When a surface O atom (bonded to 3 Mo, and to Si of the adsorbate; 0.3 Å above the adsorbate-free surface's top heavy atom) beside the adsorbed product of the step SiMe3(NMe2) → SiMe3* + NMe2* on Mo(110) with half a monolayer of O adsorbed at three-fold hollows in a (2×1) pattern (0.89 nm⁻² coverage) is calculated with r2SCAN+rVV10 (remark: the product may have lower forms), the smallest bonded O–Mo distance is 2.12 angstrom, the distance from O to its farthest bonded Mo neighbor is 2.31 angstrom and the bond length between surface O and adsorbate Si is 1.71 angstrom.